{"formula": "Ba3ZrTi2O9", "sg": "Pmm2", "case": "+2% uniaxial strain along [001]", "xc": "DFT (r2SCAN)", "a [Å]": 4.063, "lattice constant b [Å]": 12.04, "c-axis length [Å]": 4.242, "density ρ [g/cc]": 5.944, "average nearest-neighbor distance ⟨dNN⟩ [Å]": 2.122, "d_min(O–first shell) [Å]": 1.817}
{"formula": "VS2", "case": "two-dimensional crystal, in the NbS2 lattice", "xc": "BLYP", "total magnetic moment per atom [μ_B/atom]": 0.32}